DFT (PBEsol) run on TiNb in #166 finished: volume = 16.9 Å³/atom
PBE+rVV10L run on Pb2HfTiO6 in P4/mmm (remark: doubtful) finished: electron effective mass = 0.75 m_e
DFT (r2SCAN) run on Al2AsSb in P-4m2 finished: hole mass (harmonic mean over directions) = 0.222 m_e
WC run on InAl₂As₂Sb in #8 (remark: doubtful: it includes the strain energy of another functional's geometry) finished: formation energy = -0.26 eV/atom